Computed values

(110)-oriented Mg₃ScY₂ surface (P4/mmm), 7.8 Å thin film; LDA (remark: doubtful: it includes the strain energy of another functional's geometry); specific surface energy 1.2 J/m^2
(001)-oriented O₂Ru surface (C2/m), 10.8 Å thin film; MACE-MPA-0 (machine-learned potential); specific surface energy 0.7 J/m^2
(0001)-oriented Cu₃Ge surface (P6₃/mmc), 12.5 Å thin film; r2SCAN; specific surface energy 1.0 J/m^2
(112̄0)-oriented Co₂NiPd₂ surface (R3m), 3.9 Å thin film; PBEsol; specific surface energy 2.2 J/m^2
(100)-oriented Cu₂InSn surface (Pmmn), 8.1 Å thin film; SevenNet-0 (machine-learned potential); specific surface energy 0.7 J/m^2
(101̄0)-oriented NbSiTi surface (P6̄2m), 17.6 Å thin film; PBEsol; specific surface energy 2.7 J/m^2
CdZn2SeTe2 (I-4m2), (100) surface, 8.6 Å film; r2SCAN; specific surface energy 0.3 J/m^2
(001)-oriented Ni₄Sn₆Y surface (I4̄2m), 13.9 Å thin film; r2SCAN+rVV10; specific surface energy 0.7 J/m^2
(112̄0)-oriented AsInSeZn surface (R3m), 12.5 Å thin film; r2SCAN; specific surface energy 0.5 J/m^2
(112̄0)-oriented As₂BaLi₄ surface (R3̄m), 11.1 Å thin film; mBEEF (remark: doubtful: it includes the strain energy of another functional's geometry); specific surface energy 0.7 J/m^2
In4AlP3Sb2 (I-4m2), (100) surface, 8.6 Å film; PET-OMat-S (machine-learned potential); specific surface energy 0.5 J/m^2
(101̄0)-oriented Cu₃Sn surface (P6₃/mmc), 14.3 Å thin film; HISS (remark: doubtful: it includes the strain energy of another functional's geometry); specific surface energy 1.0 J/m^2
(001)-oriented Mo₃Nb₂W₂ surface (C2/m), 14.1 Å thin film; PET-MAD-S 1.6 (machine-learned potential); specific surface energy 3.5 J/m^2
(101)-oriented rutile-type O₂W surface, 4.7 Å thin film; PET-OMAD-S (machine-learned potential); specific surface energy 1.4 J/m^2
(101̄0)-oriented AsFe₃ surface (P6₃/mmc), 8.7 Å thin film; PBEsol; specific surface energy 1.1 J/m^2
(110)-oriented PdRh₈ surface (I4/mmm), 11.4 Å thin film; rVV10 (remark: doubtful: it includes the strain energy of another functional's geometry); specific surface energy 2.7 J/m^2
(010)-oriented CdCu₂GeS₃Te surface (Cm), 11.9 Å thin film; HSE06; specific surface energy 0.4 J/m^2
LaOH (F-43m), (110) surface, 11.9 Å film; LDA (remark: doubtful: it includes the strain energy of another functional's geometry); specific surface energy 0.9 J/m^2
VPd2NiGe2 (P21/m), (001) surface, 7.2 Å film; PBEsol; specific surface energy 2.0 J/m^2
(112̄0)-oriented Mo₂P₄TaW surface (P3m1), 6.4 Å thin film; PET-OMat-S (machine-learned potential); specific surface energy 2.3 J/m^2
(110)-oriented MoV₃ surface (Fm3̄m), 4.2 Å thin film; MACE-MPA-0 (machine-learned potential); specific surface energy 2.4 J/m^2
(112̄0)-oriented DyNaSe₂ surface (R3̄m), 4.1 Å thin film; PBEsol+SOC; specific surface energy 0.6 J/m^2
KBH4 (P42/nmc), (001) surface, 16.3 Å film; MS2 (remark: doubtful: it includes the strain energy of another functional's geometry); specific surface energy 0.1 J/m^2
La3NPBi (P21/m), (110) surface, 7.7 Å film; PET-OMat-S (machine-learned potential); specific surface energy 0.6 J/m^2